Q: What does r²SCAN give for Ti-doped In$_2$O$_3$ (Ia-3, 4.8×10²⁰ cm⁻³, 1.56% of In sites substituted) (periodic supercell, dopant charge state q = 0, site next to 6 O, undoped r2SCAN cell parameters, site point group 2, SOC not included) (remark: not checked against measurements; another form is close in energy, and other methods may prefer it)?
A: The electron–dopant coupling strength (RMS matrix element × cell volume, Δk = 0.54 Å⁻¹, 0.99 eV from the CB edge) is 83 eV Å³.

Task: estimate the LAK on r2SCAN geometries result for C_N-doped cubic BN (F-43m) at 6.25% N-site occupancy (5.3×10^21 cm^-3) (periodically doped with neutral impurities, r2SCAN cell parameters from before doping, excluding SOC) (remark: the same calculation in HSE06 missed its lab check).
Answer: calculated hole-induced band gap change in the pristine host (jellium model, equal carrier density) 0.107 eV, optical effective mass for the same hole doping modelled by a uniform neutralising background instead of dopants 0.758 m0 and unscreened free-carrier plasma energy of the dopant-free host under p-type jellium doping to the same carrier concentration 3.11 eV

Task: estimate the DD-RSH-CAM result for the $\mathrm{Mg_{i}}$ defect in alpha-silicon nitride (remark: the guest may have taken a host atom's site; this charge state isn't settled).
Answer: r$_{min}$(Mg–N), charge state q = -2 1.94 Å, r$_{min}$(Mg–N), charge state q = -3 1.94 Å and r$_{min}$(Mg–N), charge state q = -4 1.97 Å

Q: What does LAK with a full core hole on r2SCAN geometries give for an O atom (neighbours Ga at 1.77 Å (which has 4 O), Ga at 1.82 Å (3 O); 2.96 Å from the defect) at an O vacancy (charge 0; the missing O was bonded to 3 Ga; nearest metals Ga at 1.5 Å, Ga at 1.5 Å, Ga at 3.4 Å, Ga at 3.7 Å and Ga at 3.7 Å) in non-crystalline In-Ga oxide of metal composition In:Ga = 1:5 (broadening = 1 eV, energy calibrated to expt. ZnO peak) (remark: not checked against measurements; a learned potential made the glass; includes a lasting rearrangement of the glass)?
A: The O K-edge absorption cross section at the 1st of 5 peaks is 0.69 Mb, the O K-edge XAS peak cross-section (peak 2 of 5) is 0.73 Mb, the O K-edge absorption cross section at the 3rd of 5 peaks is 0.68 Mb, the O K-edge XAS intensity at the top of peak 4 of 5 (as a cross section) is 0.55 Mb and the O K-edge XAS intensity at the top of peak 5 of 5 (as a cross section) is 0.48 Mb.

Q: What does G0W0@ωB97X-D3(BJ)//ωB97X-D3(BJ) give for gaseous InCl(OH2) (name: aquachloroindium) (remark: not checked against measurements)?
A: The binding energy of occupied level 8 counted down from the HOMO, degenerate levels counted once is 24.3 eV, the binding energy of occupied level 9 counted down from the HOMO, degenerate levels counted once is 24.6 eV and the binding energy of occupied level 10 counted down from the HOMO, degenerate levels counted once is 32.9 eV.

Task: estimate the PBE0-D3(BJ)/SMD//B3LYP-D4 result for aqueous-phase Si–N bond cleavage by H2O, assisted by H$_3$PO$_4$, at the SiF$_2$-NH linkage of the ring SiF$_2$NH(SiH$_2$NH)$_3$ (cluster model of silicon nitride) (with 3 extra explicit water molecules and 1 M etchant, via an associative route) (remark: this method missed its lab check).
Answer: G(INT3, adduct) − G(separated reactants) at 25 °C 14.2 kJ mol⁻¹, fourth transition-state free energy with respect to infinitely separated reactants (hydrogen transfer, 25 °C) 27.9 kJ mol⁻¹, ΔG(INT4) vs. separated reactants (adduct, 25 °C) -12.7 kJ mol⁻¹, ΔG(INT5, adduct) at 25 °C relative to separated reactants -29.0 kJ mol⁻¹, INT6 adduct free energy at 25 °C referenced to infinitely separated reactants 20.2 kJ mol⁻¹ and Gibbs free energy of TS7 relative to separated reactants (Si–O cleavage, 25 °C) 44.2 kJ mol⁻¹

Q: What does r²SCAN give for rhombohedral InGaZnO$_4$ (R3m) with Br substituting for 6.25% of the O (3.1×10²¹ dopants per cm³) (layered crystal, Ga and Zn never sharing a layer, neutral dopant supercell, 3m site bonded to 1 Ga and 3 Zn, cell not relaxed after doping (undoped r2SCAN lattice), no spin-orbit) (remark: not checked against measurements; the structure may be peculiar to so small a cell; the mass is rough, as the band is strongly mixed)?
A: The band velocity at the Fermi surface normalized to the undoped band's (corrected for the dopant array's band folding) is 0.94.

Task: estimate the r2SCAN-D4/SMD//B3LYP-D4 result for Si–Si bond rupture on H₂O attack in aqueous medium (silicon represented by the cluster SiH(SiH$_3$)$_2$–SiH$_3$) (microsolvated by 4 additional waters, in pure water, direct adduct-free channel) (remark: this method missed its lab check).
Answer: G$_{rel}$ of the reactant complex (RC) at 25 °C, with the infinitely separated reactants set to zero 24.9 kJ mol⁻¹, free-energy level of the transition state relative to the separated reactants, Si-O bond making with Si-Si scission and H transfer, 25 °C 140.7 kJ mol⁻¹ and ΔG$_{PC}$ relative to isolated reactants (T = 25 °C) -23.0 kJ mol⁻¹

Q: What does ωB97M-V/C-PCM//B3LYP-D4 give for the aqueous cleavage of the Si-O bond of Si(OH)2F-OSiH3 (a cluster model of SiO2) by HF (1 further explicit water, etchant at 1 mol/L, associative path) (remark: this method missed its lab check; the change with temperature is unreliable)?
A: The log10 of the per-bond transition state theory rate in s⁻¹ at 80 °C in 1 M etchant is 1.7.

Task: estimate the HSE06 ΔSCF on r2SCAN+rVV10 geometries result for a Ga atom (in ClGa; bonded to Cl, and to 2 O of the surface) of the adsorbed product of the step O-GaCl2* + H → O-GaCl* + HCl (earlier: GaCl3 monomer binds at O-H and loses Cl as HCl) on α-cristobalite SiO$_2$(101) surface with 4.9 single silanol groups per nm² (adsorbate coverage of 0.61 per nm²) (remark: its lab check passed, but had no case like this; its calibration, in a metal, may not carry over; the product may have lower forms; about the mean of a spin-split line).
Answer: BE(Ga 2p3/2) relative to E$_{vac}$ of the surface prior to adsorption (single-line experimental calibration) 1124.34 eV

Task: estimate the optB88-vdW//rev-vdW-DF2 result for the reaction AlI$_3$* → AlI$_2$* + I* on Al/Sc-terminated Al$_3$Sc(111) precovered with 3.0 (Cp) per nm² (in-plane cell area 2.03 nm²) (remark: the same calculation in rev-vdW-DF2 missed its lab check on clean surfaces' barriers; may include a further rebuilding of the surface; any barrier to entering the layer is left out).
Answer: energy of the activated complex relative to the reactant in the gas phase -0.76 eV

Q: What does r2SCAN-D4/SMD//B3LYP-D4 give for the H$_2$F$_3$⁻ pathway for Si–N cleavage of the SiO_xN_y model cluster Si(OSiH$_3$)$_2$(NH$_2$)-NHSiH$_3$ in water (with 3 extra explicit water molecules and 1 M etchant, via an associative route) (remark: this method missed its lab check; the change with temperature is unreliable; probably overstates the barrier, as another protonated group would leave first; ωB97M-V's Si-N barriers are far below those from measured etch rates)?
A: The log10 of the per-bond transition state theory rate in s⁻¹ at 80 °C in 1 M etchant is 5.5.

Q: What does LAK on r2SCAN geometries give for an In atom (bonded to 6 O; 3.24 Å from the defect) at interstitial H (charge -1; as H on metal; nearest metals Zn at 1.7 Å, In at 1.9 Å, In at 2.8 Å, Zn at 2.8 Å and Zn at 2.9 Å) in non-crystalline In-Zn oxide of metal composition In:Zn = 1:5 (remark: such values missed their lab check, which had only other elements; a learned potential made the glass; usually not the lowest form at this charge)?
A: The ¹¹⁵In NMR quadrupolar coupling parameter C_Q is 210 MHz.

Task: estimate the r2SCAN with half a core hole result for an O atom (neighbours Zn at 1.89 Å (which has 4 O), Zn at 1.90 Å (4 O), Zn at 1.99 Å (4 O), Zn at 2.10 Å (5 O)) in a-InGaZnO$_4$ cooled at a rate of 270 × 10¹² K/s (quenched sample no. 6, free of defects, convolved with a 1 eV broadening function, energies calibrated on the observed peak of ZnO) (remark: not checked against measurements; a learned potential made the glass).
Answer: O K-edge absorption cross section at the 1st of 4 peaks 0.79 Mb, O K-edge XAS peak cross-section (peak 2 of 4) 1.09 Mb, O K-edge absorption cross section at the 3rd of 4 peaks 1.13 Mb and O K-edge XAS intensity at the top of peak 4 of 4 (as a cross section) 0.62 Mb

Q: What does rev-vdW-DF2 give for the reaction Hf(N(CH3)2)2(NH2)(Cp)* → Hf(N(CH3)2)2(Cp)* + NH2* on Hf/N-terminated HfN(100)?
A: The hafnium-nitrogen distance in the activated complex (bond being broken) is 3.23 Å, the absolute value of the transition-state imaginary frequency, frozen slab is 135 cm⁻¹, the q$_{Bader}$(ads) at the TS is -0.88 e and the ZPE correction to the forward barrier is -0.04 eV.

Task: estimate the CCSD(T)//ωB97X-D3(BJ) result for the protonolysis reaction Pt(CH$_3$)I(CO)$_2$(g) + HI(g) → PtI$_2$(CO)$_2$(g) + CH$_4$(g) (remark: the same calculation in ωB97M-V missed its lab check on activation energies; its basis overbinds saddles with such heavy atoms, so the barrier is probably too low).
Answer: enthalpic barrier at 298 K from infinitely separated reactants along the singlet reaction path 87.9 kJ mol⁻¹

Task: estimate the ωB97M-V//ωB97X-D3(BJ) result for an intermediate of the gas-phase protolysis IrCl(CO)3 + CH3CH(CH3)OH → Ir(CH3CH(CH3)O)(CO)3 + HCl (singlet, whose only reacting bonds are the old H-O and the new Ir-O, off the path) (remark: not checked against measurements).
Answer: 298 K enthalpy referenced to the isolated reactants 43.9 kJ mol⁻¹

Task: estimate the r²SCAN result for O-for-N substitution at the Σ = 5 (310)[001] symmetric tilt GB in rock-salt-structured TiN (site of lowest segregation energy, one solute atom per 0.57 nm²).
Answer: nearest Ti neighbor distance of the O solute 2.05 Å, nearest N neighbor distance of the O solute 2.82 Å, Bader charge on the O solute atom -1.40 e and Voronoi cell volume of the O solute 11.7 Å^3

Q: What does r2SCAN+rVV10 give for the reaction O-H* + (O)2TaCl3* → (O)3TaCl2* + HCl (later ligand exchange; following O-H* + TaCl5 → O-TaCl4* + HCl and then O-H* + O-TaCl4* → (O)2TaCl3* + HCl; the grafted Ta is bonded to two O and one OH of the surface) on hydroxylated Al$_2$O$_3$(0001) of the α phase, with 15.3 bridging OH groups per nm² (in-plane supercell area of 1.37 nm²) (remark: not checked against measurements)?
A: The ΔE$_{rxn}$ (to separated products) is 1.54 eV, the reaction energy excluding product desorption is 0.99 eV and the E$_{des}$ of the gas-phase product is 0.56 eV.

Task: estimate the r²SCAN result for H interstitial in amorphous Sn-Zn-O (Sn:Zn = 1:2) (q = -1, H–Sn = 1.80 Å, H–Zn = 2.20 Å, nearest O at 2.46 Å from H) (remark: a learned potential made the glass; this method's wavenumbers just missed their lab check).
Answer: highest harmonic vibrational frequency of H 1566 cm⁻¹

Q: What does rev-vdW-DF2 on r2SCAN+rVV10 geometries give for one Br atom on free-standing monolayer h-BN, Stone–Wales defected (transition state for passage through the defect, whose two faces differ after relaxation, one taken as the upper) (remark: bonds of the sheet break open; new bonds form within the sheet; the guest pulls one of the sheet's atoms from its place; the atom heals the defect)?
A: The net magnetic moment is 1 Bohr magnetons.

Q: What does ωB97M-V/SMD//B3LYP-D4 give for the breaking of the Si-N bond by H$_2$PO$_4$⁻(aq) in SiN_x modeled as the cluster Si(NH$_2$)$_2$F-N(SiH$_3$)$_2$ (with 3 extra explicit water molecules and 1 M etchant, via an associative route) (remark: this method missed its lab check)?
A: The electronic energy of the reactant complex relative to the isolated reactants is -39.5 kJ mol⁻¹, the ΔE$_{el}$(separated reactants → TS1, Si–O formation + H transfer) is -39.7 kJ mol⁻¹, the electronic energy ΔE of the first intermediate (an adduct) with the separated reactants as zero is -96.9 kJ mol⁻¹, the relative electronic energy of TS2 (H transfer, separated reactants as zero) is -69.3 kJ mol⁻¹, the relative electronic energy of the second intermediate (adduct, separated reactants set to zero) is -97.9 kJ mol⁻¹ and the electronic energy of the third transition state relative to the separated reactants, Si-O forms and H transfer is -85.7 kJ mol⁻¹.

Task: estimate the r2SCAN+rVV10 result for a free-standing (101) film of 6 cation layers cut from tetragonal (P42/nmc) Hf0.5Zr0.5O2 (indexed on a 3.6 × 3.6 × 5.2 Å cell, Hf and Zr in alternate planes, bare, doped with 1 Mg for Hf and 1 O vacancy per 45 Å² cell, dopants in the second cation layer) (remark: not checked against measurements; the doped film is only metastable).
Answer: energy of solution of Mg from B1 MgO, releasing monoclinic HfO$_2$ 0.172 eV per Mg and vacuum-level step change ΔΔE_vac (doped minus undoped, dopant side minus opposite side) -0.99 eV

Task: estimate the r2SCAN with half a core hole result for an O atom (neighbours Zn at 1.96 Å (which has 4 O), In at 2.16 Å (5 O), In at 2.31 Å (5 O), In at 2.38 Å (6 O); 2.37 Å from the defect) at an O vacancy (charge +2; the missing O was bonded to 4 In; nearest metals In at 2.0 Å, In at 2.1 Å, In at 2.3 Å, In at 2.6 Å and In at 3.4 Å) in amorphous In-Zn oxide (In:Zn = 2:1) (remark: such values missed their lab check; a learned potential made the glass).
Answer: change in oxygen K-edge X-ray absorption onset energy from that of the same atom without the defect -0.44 eV and O K-edge XAS centroid shift vs. the same atom in the defect-free structure 0.01 eV

Task: estimate the r²SCAN result for an In atom (with a share of the trapped electrons; neighbours O at 2.11, 2.13, 2.24 and 2.34 Å; nearest metal Ga at 2.64 Å; 2.55 Å from the defect) at interstitial H (charge -1; as a hydroxyl; nearest metals In at 2.5 Å, Ga at 2.6 Å, In at 2.6 Å, In at 2.7 Å and In at 3.3 Å) in amorphous In-Ga oxide (In:Ga = 2:1) (remark: not checked against measurements; a learned potential made the glass; metals trap two of the electrons, and in HSE06 such forms are almost never as stable as charge +1; without the cell's charged background, about 0.2 eV higher per unit of positive charge; with the core hole its sign may differ).
Answer: ΔE$_B$(In 1s, initial state) with respect to the pristine-film In average 0.01 eV and initial-state contribution to the In 1s binding energy shift, referenced to the same atom with no defect present -0.15 eV

Q: What does rev-vdW-DF2 give for H$_2$O$_2$* dissociation to 2 OH* on the Mo(110) surface covered with 12.5 CO per nm² (in-plane cell area 1.12 nm²) (remark: this method missed its lab check on clean surfaces' barriers; any barrier to entering the layer is left out; no saddle was found on the path)?
A: The apparent activation energy along the proposed path, relative to the reactant in the gas phase is -0.58 eV.

Q: What does HSE give for N on Si's site with added H near the interface of SiO2 on Si(001) (model 3) (0.8 Å into the amorphous SiO2 from interface 1) (remark: one site in one model; one charge is only metastable; the passivant doesn't stay bonded at the defect; its rebonding leaves an atom further out short of a bond; its depth differs with its charge; this method missed its lab check)?
A: The energy of the -1/-2 charge transition level above the valence-band maximum of silicon is 2.24 eV.

Task: estimate the HSE result for the $\mathrm{Ag_{Si}}$ defect in 4H-silicon carbide (4H polytype, charge 0, spin 3/2, on the hexagonal site of Si, about C3v symmetry, nucleus: Si with 4 C at 1.85 to 1.88 Å, 3.12 Å from the atom with the most spin, mean of 3 alike) (remark: the isotropic part lacks core polarization).
Answer: ²⁹Si HFC A$_{xx}$ (principal value of smallest magnitude) 4.65 MHz, median-magnitude eigenvalue of A(²⁹Si) 5.10 MHz and ²⁹Si A-tensor eigenvalue of greatest magnitude 5.26 MHz

Q: What does transition-state theory with Eckart tunneling on r2SCAN-D4//ωB97X-D3(BJ) give for the gas-phase abstraction by O from Rh(N,N'-dimethylacetamidinate)(CO)$_2$, giving Rh(CH$_3$NC(CH$_2$)NCH$_3$)(CO)$_2$ + OH (Me-amd: N,N'-dimethylacetamidinate) (remark: not checked against measurements; overstated, as the saddle lies below the reactants)?
A: The log₁₀ of the second-order rate constant (cm³ molecule⁻¹ s⁻¹) in the infinite-pressure limit at 100 °C is -9.2, the log₁₀ of the second-order rate constant (cm³ molecule⁻¹ s⁻¹) in the infinite-pressure limit at 200 °C is -9.2, the log₁₀ of the second-order rate constant (cm³ molecule⁻¹ s⁻¹) in the infinite-pressure limit at 300 °C is -9.2 and the log₁₀ of the second-order rate constant (cm³ molecule⁻¹ s⁻¹) in the infinite-pressure limit at 400 °C is -9.1.

Task: estimate the CCSD(T)//ωB97X-D3(BJ) result for the gas-phase dipolar dissociation e⁻ + HfF$_4$(PH$_3$) → HfF$_4$⁻ + PH$_3$⁺ + e⁻ (remark: not checked against measurements).
Answer: thermochemical threshold at 0 K 9.81 eV

Q: What does r2SCAN + harmonic transition-state theory give for a Si3≡Si• dangling bond near the HfO$_2$/Si(001) interface (0.6 Å into the Si from interface 1, the upper (001) face of Si against HfO2, total charge 0, reaction: Si-H + H2O → Si-OH + H2) (remark: one path at one site in one model; only H's modes are counted; no tunnelling; not checked against measurements)?
A: The k$_H$/k$_D$ for the forward reaction at 125 °C is 3.5, the k$_H$/k$_D$ for the forward reaction at 400 °C is 2.2, the KIE (k$_H$/k$_D$) of the reverse reaction at 125 °C is 1.8 and the KIE (k$_H$/k$_D$) of the reverse reaction at 400 °C is 1.8.

Task: estimate the ωB97X-D3(BJ) result for the TS for the gas-phase reaction WOF4 + (CH3)2NNH2 → WO(CH3N(CH3)NH)F3 + HF, a protolysis (S = 0 pathway).
Answer: W-F distance (breaking bond) 2.30 Å, Mayer bond order (MBO) of the W–F bond being broken 0.29, H-N distance (breaking bond) 1.31 Å, Mayer bond order (MBO) of the H–N bond being broken 0.39, length of the forming W–N bond 2.10 Å and MBO(W···N) for the bond being formed 1.23